Calculated properties

[HSE06 hybrid DFT] ordered Sn0.25Si0.75 (space group Cm): lowest Γ-point phonon frequency excluding acoustic modes (imaginary reported as negative) = 62.43 1/cm